{"compound": "AlCuCoTa", "space_group": "P4mm, #99", "method": "MACE-MPA-0 (machine-learned potential)", "lowest q = 0 optical phonon frequency ν_opt (minus sign if imaginary) [1/cm]": 94.63}
{"compound": "CoCu7", "space_group": "P21/m", "system": "(010) surface, 6.2 Å film", "method": "HSE06", "calculated electronic band gap [eV]": 0.00}
{"compound": "CoGe", "space_group": "Pnma", "method": "r²SCAN+rVV10", "formation energy from the elements [eV/atom]": -0.08}
{"compound": "Sc8SnBi3", "space_group": "I4mm", "method": "PBEsol", "average DOS within approximately ±0.4 eV of the Fermi level [states/eV per atom]": 0.869, "ΔH_mix relative to Sc2Sn (P4/nmm) and Sc2Bi (P4/nmm) [meV/atom]": -7.356}